Computed values

crystal  symmetry  system  method  remark  electron-wind coefficient K, the wind's effective charge times the resistivity (negative if pushed along the electron flow) (current along the jump) [μΩ cm]
Ru  P6<sub>3</sub>/mmc, #194  exchange of a solute Al atom with a neighboring Ru vacancy, d = 2.7 Å, Δ(x, y, z) = (1, 1, 0) in fractional coordinates  PBEsol + a wind-force scattering model  the same calculation in r2SCAN missed its lab check; its sign is often wrong in transition metals  65